Simulation summary

(100)-oriented α-PdTi surface by r²SCAN -> WF 4.15 eV